DFT results

formula  symmetry  system  functional  remark  calculated maximum bandgap in the neighbourhood of the Fermi energy [eV]  calculated energy separation between the highest filled and lowest empty states [eV]
wurtz-stannite MgCu₂SiSe₄  -  -  hybrid DFT (HSE06)  -  2.106  2.106
Fr₂AgGaF₆  Fm-3m  neutral F-site vacancy (V_F), cell size N_atoms = 30  r2SCAN+D3(BJ)-ATM  doubtful: the moment doesn't fit the electron count, so bands are partly filled on this k-mesh  2.261  0.000
CdHg5SeTe5  P1  neutral Te vacancy (site 1 of 5), 24-atom cell  HISS  -  0.642  0.642
cubic double perovskite strontium aluminum tantalate  -  -  r2SCAN0  -  6.334  6.334